Computed values

1. Nb in Fd-3m: DFT-HSE06 (remark: doubtful: it includes the strain energy of another functional's geometry) energy relative to the bcc structure 125.0 meV/atom
2. V in Im-3m, no. 229, starting from the R-3m structure: MEAM (force field) energy relative to the bcc structure 0.00 meV/atom